{"compound": "In3Pb", "space_group": "Cmmm", "method": "PET-OMAD-S (machine-learned potential)", "remark": "doubtful", "average volume per atom [Å³ per atom]": 27}
{"compound": "Mo2MnSi", "space_group": "#225", "method": "PBEsol", "remark": "not the ground state", "average volume per atom [Å³ per atom]": 14}
{"compound": "ordered Ti0.5Zr0.5O2", "space_group": "#4", "method": "PET-MAD-S 1.6+D3(BJ) (machine-learned potential)", "average volume per atom [Å³ per atom]": 11}
{"compound": "ordered WSe1.75Te0.25", "space_group": "#8", "system": "+2.4% isotropic strain within the (100) plane", "method": "GFN1-xTB (tight binding)", "average volume per atom [Å³ per atom]": 20}